crystal; symmetry; system; theory; remark; ΔE relative to the P-6m2 ordered structure (38% unlike pairs) [meV/atom]
K3Cl2Br; P-6m2; P-6m2 configuration, 19% heteroatomic pairs; HSE; doubtful: it includes the strain energy of another functional's geometry; -1.452